Calculations on PtNiGe2 in No. 26 (-1.2% uniaxial strain parallel to [010]) with GGA-PBEsol yield a unit-cell edge length a of 3.576 Å, a lattice parameter b of 5.902 Å, a cell parameter along the c axis of 5.529 Å, a crystal density of 11.36 g cm⁻³, a mean nearest-neighbor separation of 2.394 Å and a minimum first-shell distance around Ge of 2.376 Å.
With GGA-PBEsol, we obtain for PdPtTe2 in No. 164 (under 2 GPa) a unit-cell edge length a of 4.183 Å, a cell parameter along the c axis of 5.574 Å, a crystal density of 10.95 g cm⁻³, a mean nearest-neighbor separation of 2.776 Å, a minimum first-shell distance around Pd of 2.787 Å and a longest center-to-vertex distance in the Pd coordination polyhedron of 2.804 Å.